Simulation summary

When a surface Ru atom (bonded to 9 Ru, and to Cl of the adsorbate; level with the adsorbate-free surface's top heavy atom; one of 3 alike) beside reacted HfCp2Cl2 (split into C10H10ClHf (on Ru) and Cl (on Ru)) on adsorbate-free Ru (0001) facet (surface coverage 0.99 nm⁻²) is calculated with RPBE ΔSCF on r²SCAN+rVV10 geometries (remark: its lab check passed, but had no case like this; other products may be lower), the binding energy of the Ru 3d5/2 photoemission line (zero at the Fermi level, calibrated using one measured line) is 279.74 eV and the Ru 3d5/2 binding energy shift relative to the substrate peak is -0.25 eV.